Calculated properties

According to PET-MAD-S 1.6 (machine-learned potential), 4H-SiC has a formation enthalpy of -0.34 eV atom⁻¹. Experiment gives it a formation enthalpy of -66.6 kJ/mol (4H).
At the DFT-PBEsol level, tetragonal ordered Hf<sub>0.5</sub>Zr<sub>0.5</sub>C in P4/mmm shows a formation enthalpy of -0.98 eV atom⁻¹.
According to DFT-PBEsol, Ge3Sn in R3m (remark: doubtful: it includes the strain energy of another functional's geometry) has a formation enthalpy of 0.05 eV atom⁻¹.
According to DFT-r2SCAN, MgZn5O6 in Cm (remark: doubtful: it includes the strain energy of another functional's geometry) has a formation enthalpy of -1.87 eV atom⁻¹.
At the DFT-PBEsol level, orthorhombic GeSi<sub>2</sub>C<sub>2</sub>Sn in Imm2 shows a formation enthalpy of 0.20 eV atom⁻¹.
At the SCAN level, HfTi2SnS8 in C2/m (remark: doubtful: it includes the strain energy of another functional's geometry) shows a formation enthalpy of -1.26 eV atom⁻¹.
According to MACE-MPA-0 (machine-learned potential), cubic Rb<sub>4</sub>ZrSe<sub>4</sub> in P-43m has a formation enthalpy of -1.24 eV atom⁻¹.
At the DFT (LDA) level, orthorhombic NiCu<sub>2</sub> in Immm shows a formation enthalpy of 0.01 eV atom⁻¹.
At the DFT-PBEsol level, TiPdSi4 in R-3m shows a formation enthalpy of -0.37 eV atom⁻¹.
According to rev-vdW-DF2, trigonal ReSSe in P-3m1 has a formation enthalpy of -0.26 eV atom⁻¹.
At the PBE+D3(BJ) level, tetragonal Sn<sub>3</sub>CuO<sub>4</sub> in P4mm shows a formation enthalpy of -1.10 eV atom⁻¹.
According to DFT-PBE, cubic FeSi in Fm-3m (remark: not the ground state; doubtful: it includes the strain energy of another functional's geometry) has a formation enthalpy of 0.28 eV atom⁻¹. Measurements on FeSi (P213) find a formation enthalpy of -80.3 kJ/mol (298 K).
At the PET-OMAD-S (machine-learned potential) level, MgAg2SnS4 in I-4 shows a formation enthalpy of -0.55 eV atom⁻¹.
At the DFT (LDA) level, hexagonal ZrReS<sub>2</sub>Se<sub>2</sub> in P-6m2 (remark: doubtful: it includes the strain energy of another functional's geometry) shows a formation enthalpy of -0.74 eV atom⁻¹.
At the DFT-r2SCAN level, Pb2ZrRuO6 in P4/mmm (remark: doubtful: it includes the strain energy of another functional's geometry) shows a formation enthalpy of -1.91 eV atom⁻¹.
According to DFT-r2SCAN, tetragonal ordered Mg<sub>0.2</sub>Zn<sub>0.8</sub>O in I-4m2 has a formation enthalpy of -1.90 eV atom⁻¹.